r2SCAN run on CuRuAl2 (P4/mmm), (3+3) SL finished: theoretical density = 6.913 g/cm^3, mean nearest-neighbor separation = 2.543 Å, unit cell dimension a = 3.017 Å, unit-cell edge length c = 17.30 Å, avg. distance from Ru to its 8 NNs = 2.570 Å, avg. distance from Cu to its 8 NNs = 2.581 Å
PBEsol run on cubic BaZrO3 (Pm-3m) finished: theoretical density = 6.277 g/cm^3, mean nearest-neighbor separation = 2.264 Å, unit cell dimension a = 4.182 Å, avg. distance from Zr to its 6 NNs = 2.091 Å [experiment: density = 6.26 g/cm³ (pycnometry), a = 4.193 Å (cubic perovskite)]